Simulation summary

According to r2SCAN, a Zn atom (bonded to 4 O at 1.94 to 2.03 Å) in amorphous 3:1:2 indium-gallium-zinc oxide (quenched structure 1, no defects) (remark: such values missed their lab check; a learned potential made the glass) has a ⁶⁷Zn quadrupole coupling constant (C_Q) of 12.0 MHz and a quadrupolar asymmetry of 0.41. At the ωB97X-D3(BJ) level, an intermediate of the gas-phase ligand exchange Ga(C2H5)3 + Al(CH3)3 → Ga(C2H5)2(CH3) + Al(C2H5)(CH3)2 (singlet, with both the old and the new bonds) shows a r(Ga–C) of the scissile bond of 2.18 Å, a Mayer bond index of the Ga-C bond that the reaction cleaves of 0.51, a r(Al–C) of the scissile bond of 2.13 Å, a Mayer bond index of the Al-C bond that the reaction cleaves of 0.62, a r_Ga–C (bond formed during the reaction) of 2.19 Å and a Mayer bond index of the Ga-C bond that the reaction creates of 0.54. At the PBEsol ΔSCF on r2SCAN+rVV10 geometries level, an Al atom (bonded to 2 C, and to 2 Ru of the surface) of intact adsorbed AlHMe2 on pristine RuAl (110) facet (θ = 1.00 nm⁻²) (remark: its lab check passed, but had no case like this; partly dissociated, with a bond stretched by over 18%; its calibration, in a metal, may not carry over; at best metastable, as a reacted form is lower) shows a binding energy of the Al 2p3/2 photoemission line (zero at the Fermi level, calibrated using one measured line) of 71.83 eV. According to HSE06 on r2SCAN+rVV10 geometries, polar orthorhombic (Pca21) HfO2 with Ti on 6.25% of the cation sites ((111) film at +2% biaxial strain, one quasi-random Hf30Ti2O64 cell, uniform polarization reversal with the polar and spacer layers swapping roles) (remark: not checked against measurements; may be too low, as this method's own top may lie elsewhere) has an energy barrier for polarization reversal of 11.3 meV per formula unit.